{"formula": "ZnI2 on the (110) surface of molybdenum", "xc": "detailed balance with unit sticking on optB88-vdW//rev-vdW-DF2", "remark": "the same calculation in rev-vdW-DF2 missed its lab check on binding energies; a bond is so stretched that an adsorbate may be little more than its pieces; some starts fell apart, so it may be short-lived", "log10(k_des/s⁻¹) at 200 °C": -22.4, "log10(k_des/s⁻¹) at 300 °C": -15.7, "log10(k_des/s⁻¹) at 400 °C": -11.1}
{"formula": "MoI4 surface species on an MoSi2(112) slab (tetragonal, Si-terminated)", "xc": "detailed balance with unit sticking on optB88-vdW//rev-vdW-DF2", "remark": "the same calculation in rev-vdW-DF2 missed its lab check on binding energies; some starts fell apart, so it may be short-lived", "log10(k_des/s⁻¹) at 200 °C": -17.0, "log10(k_des/s⁻¹) at 300 °C": -10.9, "log10(k_des/s⁻¹) at 400 °C": -6.6}
{"formula": "HN(CH3)2 on the (111) surface of rhodium", "xc": "detailed balance with unit sticking on rev-vdW-DF2", "remark": "this method missed its lab check on binding energies", "log10(k_des/s⁻¹) at 200 °C": 3.0, "log10(k_des/s⁻¹) at 300 °C": 5.4, "log10(k_des/s⁻¹) at 400 °C": 7.1}
{"formula": "CH2CO adsorbed on Ir(211)", "xc": "detailed balance with unit sticking on r²SCAN+rVV10//rev-vdW-DF2", "remark": "the same calculation in rev-vdW-DF2 missed its lab check on binding energies", "log10(k_des/s⁻¹) at 200 °C": -8.5, "log10(k_des/s⁻¹) at 300 °C": -4.1, "log10(k_des/s⁻¹) at 400 °C": -1.1}